Computed values

Y diffusing by the vacancy mechanism in orthorhombic TiSi<sub>2</sub> (titanium disilicide) [Fddd] (Ti-site substitutional–vacancy pair, vacancy also on the Ti site, a shortest and c longest axis) was studied in RPBE on r2SCAN geometries (remark: not checked against measurements; an upper bound; activation energies built on it missed their lab check), where its diffusion barrier along [10-1] equals 3.52 eV, its upper bound on the migration barrier for three-dimensional diffusion equals 3.59 eV and its highest transition-state energy among the impurity hops, referenced to the ground-state impurity–vacancy complex equals 3.20 eV.

Within hybrid DFT (HSE06), Cu migration by the vacancy mechanism in zinc-blende ZnS [F-43m] (path: the lowest for long-range travel, on Zn's site, paired with a vacancy of Zn, charge -3) (remark: the pair may not be bound; not checked against measurements) is found to have a barrier height for migration of 1.21 eV, a volume of migration, defined as +∂E<sub>m</sub>/∂p of -1.3 Å^3, a dE_m/dε for in-plane biaxial strain, (001) plane (ε > 0 in tension, min. over orientations) of -32 meV/%, a dE_m/dε for in-plane biaxial strain, (001) plane (ε > 0 in tension, max. over orientations) of 79 meV/%, a (∂E<sub>m</sub>/∂ε)_min over orientations, uniaxial stress along [110], tension positive of -16 meV/% and a (∂E<sub>m</sub>/∂ε)_max over orientations, uniaxial stress along [110], tension positive of 54 meV/%.

Within PBEsol on r2SCAN geometries, Zn diffusing by the vacancy mechanism in orthorhombic ZrSi<sub>2</sub> (zirconium disilicide) [Cmcm] (Si-site substitution with a V_Si partner, c < a < b setting) (remark: not checked against measurements; activation energies built on it missed their lab check) is found to have a diffusion barrier along [001] of 1.32 eV, an upper estimate of the hopping barrier for two-dimensional migration within the (010) plane of 1.38 eV, an upper bound on the migration barrier for three-dimensional diffusion of 1.81 eV and a highest transition-state energy among the impurity hops, referenced to the ground-state impurity–vacancy complex of 1.32 eV.

Within DFT (r2SCAN), W diffusing interstitially in orthorhombic Ni<sub>2</sub>Si (dinickel silicide) [Pnma] (c > a > b) (remark: not checked against measurements; the whole cell distorts, so it may depend on the cell's size) is found to have a diffusion barrier along [010] of 1.95 eV, a migration barrier in all three dimensions of 2.39 eV and a solution energy at the highest saddle point, relative to bulk W of 6.36 eV.

Li diffusing by the vacancy mechanism in hexagonal Pd<sub>2</sub>Si (palladium silicide) [P-62m] (substituting for Pd, as a complex with a vacant Pd site) was studied in PBEsol on r2SCAN geometries (remark: not checked against measurements; the whole cell distorts, so it may depend on the cell's size; activation energies built on it missed their lab check), where its migration energy in the (001) plane equals 1.49 eV, its upper bound on the migration barrier for three-dimensional diffusion equals 1.54 eV and its highest transition-state energy among the impurity hops, referenced to the ground-state impurity–vacancy complex equals 0.83 eV.

Within RPBE, diffusion of the pair of substitutional S and a vacancy on Si sites in bulk C11b MoSi2 (remark: not checked against measurements) is found to have a migration energy (E<sub>m</sub>) of 1.05 eV.

Within PBEsol on r2SCAN geometries, Sb diffusing by the vacancy mechanism in hexagonal Ti<sub>5</sub>Si<sub>3</sub> (pentatitanium trisilicide) [P6<sub>3</sub>/mcm] (from substitutional Sb on the Ti sublattice plus an Ti vacancy, the most stable pair having Sb on an Si site) (remark: not checked against measurements; an upper bound; activation energies built on it missed their lab check) is found to have a diffusion barrier along [001] of 2.47 eV, an upper bound on the migration barrier for three-dimensional diffusion of 3.19 eV and a highest transition-state energy among the impurity hops, referenced to the ground-state impurity–vacancy complex of 0.75 eV.

Within DFT (r2SCAN), Sn diffusing interstitially in tetragonal IrO<sub>2</sub> (iridium oxide) [P4<sub>2</sub>/mnm] (remark: not checked against measurements) is found to have a diffusion barrier along [001] of 0.89 eV, a migration barrier in all three dimensions of 1.94 eV, a solution energy at the highest saddle point, relative to bulk Sn of 4.96 eV, an energy cost of the true interstitial over the most stable form, where it replaces a host atom on its site of 0.19 eV and a direct interstitial hopping barrier (no intermediate substitutional configuration) of 0.70 eV.

Cr migration by the interstitial mechanism in NbB2 [P6/mmm] was studied in RPBE on r2SCAN geometries (remark: not checked against measurements), where its migration energy in the (001) plane equals 1.52 eV, its migration barrier in all three dimensions equals 2.36 eV, its solution energy at the highest saddle point, relative to bulk Cr equals 8.36 eV, its energy cost of the true interstitial over the most stable form, where it replaces a host atom on its site equals 1.46 eV and its direct interstitial hopping barrier (no intermediate substitutional configuration) equals 0.06 eV.

Within PBEsol on r2SCAN geometries, Ir diffusing by the vacancy mechanism in hexagonal VN (vanadium nitride) [P-6m2] (V-site substitutional–vacancy pair, vacancy also on the V site) (remark: not checked against measurements; activation energies built on it missed their lab check) is found to have a diffusion barrier along [001] of 3.18 eV, an upper bound on the migration barrier for three-dimensional diffusion of 3.43 eV and a highest transition-state energy among the impurity hops, referenced to the ground-state impurity–vacancy complex of 0.90 eV.

Within HSE06 on r2SCAN geometries, Mo diffusing by the vacancy mechanism in hexagonal TaB<sub>2</sub> (tantalum diboride) [P6/mmm] (substituting for Ta, as a complex with a vacant Ta site) (remark: not checked against measurements; a hybrid on so coarse a k-mesh is unreliable in a metal; activation energies built on it missed their lab check) is found to have a migration energy in the (001) plane of 5.75 eV.

Within PBEsol on r2SCAN geometries, Cr migration by the interstitial mechanism in Nb [Im-3m] (remark: not checked against measurements; activation energies built on it missed their lab check) is found to have a migration barrier in all three dimensions of 0.12 eV.